{"formula": "(100) CsRbSb2S4 surface", "sg": "No. 5", "case": "7.9 Å thin film", "xc": "HSEsol", "EA [eV]": 1.75}